an unsupported (100) nanosheet comprising 5 cationic layers of antipolar Pbca-ZrO₂ (indexed with a = 10.1 Å, b = 5.3 Å, c = 5.1 Å, no adsorbates) was studied in r2SCAN on r2SCAN+rVV10 geometries (remark: not checked against measurements), where its E(parent bulk) − E(monoclinic P21/c bulk) equals 39.8 meV per cation.
an unsupported 6-cation-layer (111) slab cleaved from ferroelectric o-Hf₀.₅Zr₀.₅O₂ (Pca21) (P ∥ c, alternating Hf/Zr planes, unpassivated) was studied in r2SCAN+rVV10 (remark: not checked against measurements), where its E(parent bulk) − E(monoclinic P21/c bulk) equals 38.7 meV per cation and its vacuum level offset ΔE_vac (positive polar face minus negative polar face) equals -2.31 eV.
Within r2SCAN on r2SCAN+rVV10 geometries, a free-standing (111) film of 3 cation layers cut from polar orthorhombic (Pca21) HfO2 (polar axis c, bare) (remark: not checked against measurements) is found to have an E(parent bulk) − E(monoclinic P21/c bulk) of 61.7 meV per cation and a vacuum level offset ΔE_vac (positive polar face minus negative polar face) of -1.19 eV.